Simulation summary

| Crystal | Symmetry | Functional | Result |
|---|---|---|---|
| CaCuSn2 intermetallic | No. 11 | r2SCAN | copper 3d occupation number per atom 9.8; copper 3d band centre (filled states only, Fermi level at zero) -3.50 eV; tin 5s occupation number per atom 1.5; tin 5s band centre (filled states only, Fermi level at zero) -7.66 eV; tin 5p occupation number per atom 3.3; tin 5p band centre (filled states only, Fermi level at zero) -2.94 eV |
| ScCoSn | Pnma | r2SCAN | tin 5p occupation number per atom 3.3; tin 5p band centre (filled states only, Fermi level at zero) -2.93 eV |
| D03 TaW3 | - | r2SCAN | tantalum 5d occupation number per atom 4.0; tantalum 5d band centre (filled states only, Fermi level at zero) -2.50 eV; tungsten 5d occupation number per atom 4.9; tungsten 5d band centre (filled states only, Fermi level at zero) -2.61 eV |
| sodium cerium thorium sulfide (Na3Ce2ThS6) | No. 12 | r2SCAN | cerium 5d occupation number per atom 1.8; cerium 4f occupation number per atom 1.3; cerium 4f band centre (filled states only, Fermi level at zero) -0.95 eV; thorium 6d occupation number per atom 2.3; thorium 5f occupation number per atom 0.6; thorium 5f band centre (filled states only, Fermi level at zero) -3.75 eV |
| BAsO3 | No. 14 | r²SCAN+rVV10 | oxygen 2p occupation number per atom 4.9; occupied O 2p band centre relative to the VBM -3.72 eV |
| C5H11N2O5P | No. 2 | r²SCAN+rVV10 | carbon 2p occupation number per atom 2.8; occupied C 2p band centre relative to the VBM -5.19 eV; hydrogen 1s occupation number per atom 0.5; occupied H 1s band centre relative to the VBM -6.95 eV; phosphorus 3p occupation number per atom 1.1; occupied P 3p band centre relative to the VBM -5.96 eV |
| Mg7In2Ga2 | C2/m | r2SCAN | gallium 4p occupation number per atom 3.2; gallium 4p band centre (filled states only, Fermi level at zero) -2.86 eV |
| Ba2Fe2OS2F2 | No. 139 | r2SCAN | sulfur 3p occupation number per atom 5.1; occupied S 3p band centre relative to the VBM -3.06 eV; fluorine 2p occupation number per atom 5.7; occupied F 2p band centre relative to the VBM -5.29 eV |